an unsupported 5-cation-layer ZrO2 (101) slab cleaved from the tetragonal P42/nmc phase (indexed on a 3.6 × 3.6 × 5.2 Å cell, with 2 × (O replaced by NH) on each face per 45 Å² cell) was studied in one-shot HSE06 on r2SCAN+rVV10 orbitals and geometries (remark: not checked against measurements; sensitive to the arrangement of H; the k-mesh can miss a band edge), where its mean ionization potential (IP) of the top and bottom surfaces equals 6.08 eV, its χ (mean of both faces) equals 1.54 eV and its calculated Eg (counting any surface states) equals 4.55 eV.
Within one-shot HSE06 on r2SCAN+rVV10 orbitals and geometries, an unsupported 8-cation-layer Hf0.5Zr0.5O2 (100) slab cleaved from the tetragonal P42/nmc phase (indexed on a 3.6 × 3.6 × 5.2 Å cell, Hf and Zr in alternate planes, 2×1 cell, bare) (remark: not checked against measurements; it may have no barrier to the lower form; only metastable; the k-mesh can miss a band edge) is found to have an IP (surface with the higher vacuum level) of 7.86 eV, an ionization potential (IP) at the face with the lower vacuum level of 6.36 eV, an E_vac − E_CBM at the surface with the higher vacuum level of 3.64 eV, an electron affinity χ at the face with the lower vacuum level of 2.14 eV and a calculated Eg (counting any surface states) of 4.22 eV.
Within one-shot HSE06 on r2SCAN+rVV10 orbitals and geometries, a freestanding (101)-oriented HfO2 thin film 12 cation layers thick, cut from the ferroelectric orthorhombic Pca2_1 phase (polar axis c, with 1 × (OH⁻ added on the positive face and H⁺ added on the negative face) per 36 Å² cell) (remark: not checked against measurements; sensitive to the arrangement of H; the k-mesh can miss a band edge) is found to have an ionisation potential at the positive polar surface of 7.06 eV, an ionization energy of the negative polar surface of 6.66 eV, a χ (P⁺ surface) of 1.79 eV, a P− surface electron affinity of 1.39 eV and a calculated Eg (counting any surface states) of 5.27 eV.